Simulation summary

According to TM, the AlIn<sub>5</sub>As<sub>3</sub>Sb<sub>3</sub>(110) surface (Amm2) (8.2 Å thick) (remark: doubtful: it includes the strain energy of another functional's geometry) has a surface formation energy of 0.50 J/m2.
At the GGA-PBEsol level, cadmium on the titanium site (Cd<sub>Ti</sub>) in orthorhombic barium titanate (Cd doping level: 25%) shows a lattice parameter a of 4.041 angstrom, a lattice parameter b of 5.716 angstrom, a c-axis lattice parameter of 5.717 angstrom, a mean dopant–neighbour distance over the 6 closest atoms of 2.164 angstrom and a relative variation of the volume per atom of 4.106 %.
According to HSE, a film with its surfaces parallel to the (11-20) planes of PdSrSb (around 9 Å in thickness, indices relative to the ordered structure's axes, outermost Sb exchanged for Bi) (remark: doubtful) has a near-Fermi-level density of states (DOS, window half-width ≈ 0.2 eV) of 0.526 states/eV per atom.
At the DFT-LDA level, CdCs<sub>2</sub>Te<sub>2</sub> (Ibam) (remark: doubtful: it includes the strain energy of another functional's geometry) shows a formation energy from the elements of -0.89 eV/atom.
At the r²SCAN level, a neutral nitrogen interstitial (N<sub>i</sub>) in In<sub>7</sub>AuSr<sub>2</sub> (P4mm) (30 atoms per supercell) shows a largest host-atom relaxation distance of 0.216 angstrom.
According to r²SCAN, the Al<sub>3</sub>Cu<sub>4</sub>W(110) surface (P4/mmm) (7.8 Å thick) has a work function of 4.52 eV.
According to GGA-PBEsol, FeCuBr<sub>2</sub>I<sub>2</sub> (C2) (remark: not the ground state) has a largest single-site spin moment (m<sub>max</sub>) of 3.513 Bohr magnetons.
At the HSE level, a neutral H interstitial in NbCuAl (I4mm) (27-atom cell) shows a near-Fermi-level density of states (DOS, window half-width ≈ 0.4 eV) of 0.288 states/eV per atom.
According to OFR2, TaRu2Fe (Fm-3m) has a net magnetic moment μ of 1.16 μB/atom.
At the DFT-LDA level, a neutral zinc vacancy (V<sub>Zn</sub>) (next to 4 Se) in Zn<sub>2</sub>Cd<sub>2</sub>SSe<sub>3</sub> (Amm2) (32 atoms per supercell) (remark: doubtful: the moment doesn't fit the electron count, so bands are partly filled on this k-mesh) shows a cell spin magnetic moment of 0.521 Bohr magnetons and a largest single-site spin moment (m<sub>max</sub>) of 0.108 Bohr magnetons.
At the MACE-MPA-0 (machine-learned potential) level, the (100) surface of lithium zinc phosphate (LiZnPO<sub>4</sub>) (I-4) (4.7 Å thick) shows a surface formation energy of 0.62 J/m2.
At the GGA-PBEsol level, PdTi<sub>5</sub> (P2/m) shows a Θ<sub>D</sub> (elastic) of 325.9 K.
At the GGA-PBEsol level, Zn<sub>2</sub>Cd<sub>3</sub>S<sub>3</sub>Te<sub>2</sub> (Cm) shows a Θ<sub>D</sub> (elastic) of 221.1 K.
According to GGA-PBEsol, cobalt on the nickel site (Co<sub>Ni</sub>) in NiIrBa<sub>2</sub>O<sub>6</sub> (Fm-3m) (1 of 4 replaced) (remark: doubtful: the moment doesn't fit the electron count, so bands are partly filled on this k-mesh) has a near-Fermi-level density of states (DOS, window half-width ≈ 0.4 eV) of 0.500 states/eV per atom, a spin polarization around the Fermi energy of -7.11 %, a cell spin magnetic moment of 20.74 Bohr magnetons and a largest single-site spin moment (m<sub>max</sub>) of 2.705 Bohr magnetons.
According to r²SCAN, Ga<sub>8</sub>Ni<sub>3</sub>CoBa<sub>4</sub> (Cm) has a formation energy from the elements of -0.42 eV/atom.
According to HSE, the Bi<sub>2</sub>Pd<sub>4</sub>Ca(100) surface (P4<sub>2</sub>/mnm) (12.0 Å thick) has a work function of 3.67 eV.